compound & system & method & remark & result \\
\hline
InGaZnO$_{4}$ (amorphous, OH coverage 6.9 nm⁻²) & reaction O-H* + SiH2Cl2 → O-SiH2Cl* + HCl (first ligand exchange), 1.16 nm² supercell & transition-state theory on r²SCAN+rVV10 & this method missed its lab check on barriers; a higher saddle may lie on the way; one patch of a glass that a learned potential made & log10 of the rate constant of crossing the barrier in s⁻¹ (from the adsorbed state, 400 °C) 8.0 \\
uncovered β-Si$_{3}$N$_{4}$(0001) & reaction WF5* → WF4* + F* (further dissociation; following WF6 → WF5* + F*; the grafted W is bonded to three N of the surface), 1.50 nm² surface cell & transition-state theory on rev-vdW-DF2//r²SCAN+rVV10 & not checked against measurements; the starting surface has a lower form & log10 of the rate constant of crossing the barrier in s⁻¹ (100 °C) 4.1; log10 of the rate constant of crossing the barrier in s⁻¹ (200 °C) 6.0; log10 of the rate constant of crossing the barrier in s⁻¹ (300 °C) 7.1; log10 of the rate constant of crossing the barrier in s⁻¹ (400 °C) 8.0 \\
dimerized Ge(100)-(2×1), θ(H) = 1 ML, one H on every dimer atom & reaction Ge-H* + Ti(NMe2)4 → Ge-Ti(NMe2)3* + HNMe2 (ligand exchange on a hydrogen-ended surface), 1.28 nm² surface cell & transition-state theory on HSE06-D3(BJ)//r²SCAN+rVV10 & not checked against measurements; a lower path may exist & log10 of the rate constant of crossing the barrier in s⁻¹ (from the adsorbed state, 100 °C) 8.5; log10 of the rate constant of crossing the barrier in s⁻¹ (from the adsorbed state, 200 °C) 9.4; log10 of the rate constant of crossing the barrier in s⁻¹ (from the adsorbed state, 300 °C) 10.0; log10 of the rate constant of crossing the barrier in s⁻¹ (from the adsorbed state, 400 °C) 10.4 \\
InN (10-10) surface, otherwise clean & reaction CH3* → CH2* + H* (decomposition of an adsorbed fragment; the group's H moves to a surface N atom that is three or more bonds from its site, and its C atom bonds to a surface In atom that is two bonds from its site) at two bonded surface atoms (In-CH3 and N-H), 1.61 nm² surface cell & transition-state theory on HSE06-D3(BJ)//r²SCAN+rVV10 & r2SCAN+rVV10 missed its lab check on barriers; its electronic state is in doubt; the path was followed in a higher electronic state & log10 of the rate constant of crossing the barrier in s⁻¹ (400 °C) 2.8; log10 of the rate constant of crossing the barrier in s⁻¹ (550 °C) 4.6; log10 of the rate constant of crossing the barrier in s⁻¹ (700 °C) 5.8 \\
uncovered TiN(100) surface & reaction AlCl3 → AlCl2* + Cl* (dissociative adsorption), 1.16 nm² surface cell & transition-state theory on RPBE//r²SCAN+rVV10 & r2SCAN+rVV10 missed its lab check on barriers; its electronic state is in doubt & log10 of the rate constant of crossing the barrier in s⁻¹ (from the adsorbed state, 100 °C) -4.4; log10 of the rate constant of crossing the barrier in s⁻¹ (from the adsorbed state, 200 °C) -0.8; log10 of the rate constant of crossing the barrier in s⁻¹ (from the adsorbed state, 300 °C) 1.5; log10 of the rate constant of crossing the barrier in s⁻¹ (from the adsorbed state, 400 °C) 3.2 \\
GaAs(111)B-2×2 free of foreign adsorbates & reaction Ga(C2H5)3(g) → Ga(C2H5)2* + C2H5* (dissociative adsorption) at two atoms of one trimer (bare As and bare As), 1.66 nm² surface cell & transition-state theory on ωB97M-V//r²SCAN+rVV10 & r2SCAN+rVV10 missed its lab check on barriers & log10 of the rate constant of crossing the barrier in s⁻¹ (from the adsorbed state, 400 °C) 0.9; log10 of the rate constant of crossing the barrier in s⁻¹ (from the adsorbed state, 550 °C) 3.0; log10 of the rate constant of crossing the barrier in s⁻¹ (from the adsorbed state, 700 °C) 4.5 \\
GaAs (110) surface, otherwise clean & reaction CH3* + H* → CH4(g) (recombinative desorption) at two bonded surface atoms (Ga-CH3 and Bi-H), 1.35 nm² surface cell & transition-state theory on rev-vdW-DF2//r²SCAN+rVV10 & r2SCAN+rVV10 missed its lab check on barriers & log10 of the rate constant of crossing the barrier in s⁻¹ (400 °C) 6.8; log10 of the rate constant of crossing the barrier in s⁻¹ (550 °C) 7.9; log10 of the rate constant of crossing the barrier in s⁻¹ (700 °C) 8.6 \\
hydroxylated α-cristobalite SiO$_{2}$(101) (single silanols, 4.9 OH/nm²) & reaction O-AlMeCl* + H2O2 → O-AlCl(OOH)* + CH4 (co-reactant's ligand exchange; following O-H* + AlMe2Cl → O-AlMeCl* + CH4; the grafted Al is bonded to one O and one OH of the surface), 1.63 nm² supercell & transition-state theory on HSE06-D3(BJ)//r²SCAN+rVV10 & r2SCAN+rVV10 missed its lab check on barriers & log10 of the rate constant of crossing the barrier in s⁻¹ (from the adsorbed state, 300 °C) 3.4; log10 of the rate constant of crossing the barrier in s⁻¹ (from the adsorbed state, 400 °C) 4.7 \\
bare anatase TiO$_{2}$(101) & reaction TiCl4 → TiCl3* + Cl* (dissociative adsorption), 1.16 nm² supercell & transition-state theory on r²SCAN+rVV10 & this method missed its lab check on barriers & log10 of the rate constant of crossing the barrier in s⁻¹ (from the adsorbed state, 100 °C) 9.4; log10 of the rate constant of crossing the barrier in s⁻¹ (from the adsorbed state, 200 °C) 10.3; log10 of the rate constant of crossing the barrier in s⁻¹ (from the adsorbed state, 300 °C) 10.9; log10 of the rate constant of crossing the barrier in s⁻¹ (from the adsorbed state, 400 °C) 11.3 \\
otherwise H-terminated Si(001)-(2×1) with rebonded SB steps & reaction Ge2H6(g) → Ge2H5* + H* (dissociative adsorption) at the two atoms of the upper terrace's last dimer (bare Si and bare Si), 4.73 nm² surface cell & transition-state theory on HSE06-D3(BJ)//r²SCAN+rVV10 with a ωB97M-V cluster correction & r2SCAN+rVV10 missed its lab check on barriers & log10 of the rate constant of crossing the barrier in s⁻¹ (from the adsorbed state, 800 °C) 11.1; log10 of the rate constant of crossing the barrier in s⁻¹ (from the adsorbed state, 1000 °C) 11.2 \\
Si$_{0.5}$Ge$_{0.5}$(100) surface with OH on the Si atom and H on the Ge atom of every dimer, on alternating sides of the dimer row & etch step (*GeH)(*Si)2Si(OH) + HF(g) + HF(g) → (*GeH)(*Si)SiF(OH) + *SiH + HF(g) (HF breaking the Si-Si back bond, with a second HF as the proton's relay), reacting Si initially bonded to O (1.66 Å), Si (2.35 Å), Si (2.36 Å) and Ge (2.47 Å), breaking the 2.35 Å bond, cell area 1.22 nm² & transition-state theory on RPBE//r²SCAN+rVV10 & r2SCAN+rVV10 missed its lab check on barriers; one random arrangement of the alloy & log10 of the rate constant of crossing the barrier in s⁻¹ (from the adsorbed state, 25 °C) -11.8; log10 of the rate constant of crossing the barrier in s⁻¹ (from the adsorbed state, 250 °C) -1.4; log10 of the rate constant of crossing the barrier in s⁻¹ (from the adsorbed state, 600 °C) 4.2 \\
InAs(110) clean surface & reaction Sb (adatom) + As (top layer) → Sb (top layer) + As (adatom) (an adatom's exchange into the top layer), 1.57 nm² surface cell & transition-state theory on rev-vdW-DF2//r²SCAN+rVV10 & not checked against measurements & log10 of the rate constant of crossing the barrier in s⁻¹ (400 °C) 7.4; log10 of the rate constant of crossing the barrier in s⁻¹ (550 °C) 8.3; log10 of the rate constant of crossing the barrier in s⁻¹ (700 °C) 9.0 \\
(100) HfF$_{4}$ & ligand transfer F* + AlCl(CH3)2 → Cl* + AlF(CH3)2, which hands Cl to a top Hf atom (originally bonded to 6 F; already with 1 Cl in place of as many F), 1.52 nm² surface cell & transition-state theory on HSE06-D3(BJ)//r²SCAN+rVV10 & r2SCAN+rVV10 missed its lab check on barriers; a higher saddle may lie on the way; a lower path may exist; the products lie above the transition state; the saddle may be that of another motion & log10 of the rate constant of crossing the barrier in s⁻¹ (from the adsorbed state, 150 °C) 3.9; log10 of the rate constant of crossing the barrier in s⁻¹ (from the adsorbed state, 250 °C) 5.7; log10 of the rate constant of crossing the barrier in s⁻¹ (from the adsorbed state, 350 °C) 6.9 \\